Computed values

We ran DFT-HSE06 on an N dangling bond (backed by three Ga) with O in place of the N near the interface of HfO2 on GaN(0001) (1.2 Å into the GaN from interface 2, the N face, (000-1), of GaN against HfO2) (remark: one site in one model; not checked against measurements) and found that its E_pass with O2 and N2 molecules, EF at midgap of GaN, negative means exothermic is -3.65 eV.